DFT results

vdW-DF-cx gives Ni8N (space group Fm-3m) (spins ferromagnetic) (remark: doubtful: it includes the strain energy of another functional's geometry) an energy of formation of -0.01 eV per atom.